PBEsol predicts that a substitutional Zn impurity at the Pd site in PtPdCu6 (P4/mmm, No. 123) (1 in 4) has a D(E) averaged from about 0.4 eV below to about 0.4 eV above E_F of 0.357 states/eV per atom.